Computed values

ordered Mg2Si0.25Ge0.75 (Pm-3m, cubic)
functional: WC
longitudinal speed of sound in a polycrystal: 6.469 km/s
transverse speed of sound in a polycrystal: 4.056 km/s
elastic Debye temperature: 477.0 K

ordered Mg0.5Cd0.5GeP2 (I-4, tetragonal)
functional: PBEsol+D3
longitudinal speed of sound in a polycrystal: 5.555 km/s
transverse speed of sound in a polycrystal: 2.924 km/s
elastic Debye temperature: 347.7 K

B1 strontium telluride
functional: GGA-PBE
longitudinal speed of sound in a polycrystal: 3.711 km/s
transverse speed of sound in a polycrystal: 2.188 km/s
elastic Debye temperature: 215.3 K

perovskite rubidium manganese fluoride (Pm-3m, cubic)
functional: PET-OMat-S+D3(BJ) (machine-learned potential)
remark: not the ground state
longitudinal speed of sound in a polycrystal: 4.943 km/s
transverse speed of sound in a polycrystal: 2.695 km/s
elastic Debye temperature: 357.3 K
lab value: longitudinal speed of sound = 5.115 km/s (cubic perovskite, 300 K, isotropic Hill average of measured single-crystal elastic constants, ultrasonic pulse), transverse speed of sound = 2.811 km/s (cubic perovskite, 295 K, Hill average of single-crystal elastic constants, ultrasonic pulse), Debye temperature = 376.7 K (cubic perovskite, 300 K, from elastic constants, from Hill-average sound velocities, ultrasonic pulse)

Mg4Zn2S3Te3 (Cm)
functional: GGA-PBEsol
longitudinal speed of sound in a polycrystal: 4.338 km/s
transverse speed of sound in a polycrystal: 2.121 km/s
elastic Debye temperature: 239.1 K

zinc blende aluminum phosphide (F-43m, cubic)
functional: PBE+D4
longitudinal speed of sound in a polycrystal: 8.009 km/s
transverse speed of sound in a polycrystal: 4.466 km/s
elastic Debye temperature: 543.3 K
lab value: Debye temperature = 687 K (300 K)

diamond cubic silicon (Fd-3m, cubic)
functional: GFN1-xTB (tight binding)
longitudinal speed of sound in a polycrystal: 8.309 km/s
transverse speed of sound in a polycrystal: 4.698 km/s
elastic Debye temperature: 555.4 K
lab value: longitudinal speed of sound = 8.43 km/s (approximate, anisotropic), transverse speed of sound = 5.34 km/s, Debye temperature = 645 K (cubic, single crystal)

diamond-cubic Ge (Fd-3m)
functional: GGA-PBEsol
longitudinal speed of sound in a polycrystal: 4.920 km/s
transverse speed of sound in a polycrystal: 2.918 km/s
elastic Debye temperature: 337.5 K
lab value: longitudinal speed of sound = 5.41 km/s, transverse speed of sound = 3.1 km/s (293 K), Debye temperature = 362 K

ZB indium phosphide
functional: LDA
longitudinal speed of sound in a polycrystal: 4.876 km/s
transverse speed of sound in a polycrystal: 2.629 km/s
elastic Debye temperature: 299.6 K
lab value: longitudinal speed of sound = 5.13 km/s (zincblende, 300 K), transverse speed of sound = 3.1 km/s, Debye temperature = 321 K (zincblende, 300 K)

InN (F-43m)
functional: PET-MAD-S 1.6 (machine-learned potential)
longitudinal speed of sound in a polycrystal: 5.526 km/s
transverse speed of sound in a polycrystal: 2.785 km/s
elastic Debye temperature: 372.1 K
lab value: InN (P63mc): Debye temperature = 660 K (298 K)

cubic boron antimonide
functional: r2SCAN+D3(BJ)
longitudinal speed of sound in a polycrystal: 6.118 km/s
transverse speed of sound in a polycrystal: 3.880 km/s
elastic Debye temperature: 485.4 K

AsGa6P3Sb2 (C2, monoclinic)
functional: r²SCAN
longitudinal speed of sound in a polycrystal: 5.187 km/s
transverse speed of sound in a polycrystal: 3.065 km/s
elastic Debye temperature: 353.9 K

ordered Ga0.4Al0.6As0.2Sb0.8 (Imm2, orthorhombic)
functional: GGA-PBE
longitudinal speed of sound in a polycrystal: 4.488 km/s
transverse speed of sound in a polycrystal: 2.599 km/s
elastic Debye temperature: 280.1 K

RbHgF3 (Pm-3m)
functional: RPBE
longitudinal speed of sound in a polycrystal: 3.686 km/s
transverse speed of sound in a polycrystal: 1.720 km/s
elastic Debye temperature: 211.6 K

cubic sodium selenoantimonate
functional: GGA-PBE
longitudinal speed of sound in a polycrystal: 2.545 km/s

N4Na2PSb (I-4, tetragonal)
functional: LDA
longitudinal speed of sound in a polycrystal: 6.239 km/s
transverse speed of sound in a polycrystal: 3.453 km/s
elastic Debye temperature: 490.8 K